When Ni₃In in Pm-3m is calculated with AM05, the near-Fermi-level density of states (DOS, window half-width ≈ 0.4 eV) is 1.179 states/eV per atom, the spin polarisation in the vicinity of the Fermi level is -27.51 % and the largest single-site spin moment (m_max) is 0.241 Bohr magnetons.
When a Pb atom occupying a Si lattice site in A15 V₃Si (25% Pb doping) is calculated with SCAN+rVV10, the near-Fermi-level density of states (DOS, window half-width ≈ 0.4 eV) is 1.067 states/eV per atom.
When a neutral Ta-on-Hf antisite defect (next to 4 C and 2 N) in Hf₂Ta₂C₃N in Pmmm (simulation box of 32 atoms) is calculated with r2SCAN+SOC, the near-Fermi-level density of states (DOS, window half-width ≈ 0.4 eV) is 0.245 states/eV per atom.
When Ge₇C in Pm is calculated with HSE12s, the near-Fermi-level density of states (DOS, window half-width ≈ 0.4 eV) is 0.061 states/eV per atom.
When a neutral In-on-Cu antisite defect (site 1 of 4) in Cu₈In₃Sn in P3m1 (simulation box of 36 atoms) is calculated with SOGGA, the near-Fermi-level density of states (DOS, window half-width ≈ 0.4 eV) is 0.270 states/eV per atom.
We ran r²SCAN on a Pb atom occupying a Pd lattice site in Ba₆PdN in C2/m (16.7% Pb doping) and found that its near-Fermi-level density of states (DOS, window half-width ≈ 0.4 eV) is 0.973 states/eV per atom.
When ZrTiMoCu in F-43m is calculated with optB88-vdW, the near-Fermi-level density of states (DOS, window half-width ≈ 0.4 eV) is 0.779 states/eV per atom.
When a K atom occupying an Y lattice site in YB₆ in Pm-3m (1 of 4 replaced) is calculated with WC, the near-Fermi-level density of states (DOS, window half-width ≈ 0.4 eV) is 0.088 states/eV per atom.
When Ca3Zn2As4 in C2/m is calculated with r²SCAN, the near-Fermi-level density of states (DOS, window half-width ≈ 0.4 eV) is 0.113 states/eV per atom.
We ran v2-sregTM on a Zr atom occupying a Ti lattice site in TiMo₃Si₂C₆ in P3m1 (1 of 4 replaced) and found that its near-Fermi-level density of states (DOS, window half-width ≈ 0.4 eV) is 0.408 states/eV per atom.
We ran HSE on Re substituting for Ti in A15 Ti3Ir in Pm-3n (1 in 24) and found that its near-Fermi-level density of states (DOS, window half-width ≈ 0.4 eV) is 0.781 states/eV per atom.
We ran GGA-PBEsol on a neutral C vacancy (next to 3 Mo and 3 W) in W3MoC4 in P-6m2 (32-atom cell) and found that its near-Fermi-level density of states (DOS, window half-width ≈ 0.4 eV) is 0.253 states/eV per atom.